Simulation summary

Within DFT (PBE), SnGe (space group P63mc) (remark: doubtful: it includes the strain energy of another functional's geometry) is found to have a total energy with respect to the P2 structure of -115.3 meV per atom. B2 AlCo (space group #221) (same cell size and shape as CoFe) was studied in DFT (PBEsol), where its density of electronic states g(E) within roughly 0.2 eV on either side of the Fermi level equals 0.457 states/eV per atom, its average Fermi velocity equals 3.230 10⁵ m/s, its G_H equals 134.8 GPa, its Hill Young's modulus E_H equals 334.7 GPa, its C11 equals 350.2 GPa and its C12 equals 148.9 GPa. When unstrained AlCo (B2, Pm-3m) is measured, the Young's modulus is 294 GPa. 14H-SiC (space group P3m1) was studied in DFT (PBE), where its CBM effective mass equals 0.47 m_0. When SiC (alpha, wurtzite, P63mc) is measured, the electron mass is 0.6 m_e (300 K). Within DFT (PBE), LaSrCuTeO6 (space group #216) is found to have a lowest optical phonon frequency at Γ (imaginary shown as negative) of -211.7 cm^-1.